w-aluminium nitride, (Ca_Al–Ca_Al) defect complex, charge 0, spin 1, about C1 symmetry, nucleus: N with 2 Al at 1.84 to 1.85 Å and 2 Ca at 2.21 to 2.27 Å, with the most spin; DD-PBE0 on HSE06 geometries; isotropic part of the nitrogen-14 hyperfine tensor 9.18 MHz; axial part b of the ¹⁴N hyperfine interaction (A∥ = a_iso + 2b) 18.0 MHz; e²Qq/h (¹⁴N) 5.81 MHz; local spin population from Voronoi analysis 0.776 electrons
c-boron nitride, N_B, charge -1, spin 1/2, about Cs symmetry, nucleus: N with 3 B at 1.48 to 1.51 Å, with the most spin; r2SCAN on HSE06 geometries (remark: in a test radical the isotropic part was over 25% off the all-electron value); isotropic part of the nitrogen-14 hyperfine tensor 73.5 MHz; axial part b of the ¹⁴N hyperfine interaction (A∥ = a_iso + 2b) 23.4 MHz
wurtzite GaN (P63mc), Ir on Ga's site, charge +1, spin 1/2, about Cs symmetry, nucleus: N with 3 Ga at 1.94 to 1.99 Å and 1 Ir at 1.99 Å, 1.99 Å from the atom with the most spin, mean of 2 alike; r2SCAN on HSE06 geometries (remark: in a test radical the isotropic part was over 25% off the all-electron value); isotropic part of the nitrogen-14 hyperfine tensor 19.9 MHz; axial part b of the ¹⁴N hyperfine interaction (A∥ = a_iso + 2b) 6.85 MHz